Simulation summary

Al3As2Sb [I-4m2] | GGA-PBEsol | volume: 24.9 Å³/atom
NbGa3 [I4/mmm] | GGA-PBEsol | density of states within about 0.2 eV of the Fermi level: 0.158 states/eV per atom
Cd4CI4 [No. 139] | SevenNet-l3i5 (machine-learned potential) | lowest optical phonon at the zone centre (negative if imaginary): -47.43 cm⁻¹
InAg3O2 [Cmme], at 4 GPa | r²SCAN | volume: 16.7 Å³/atom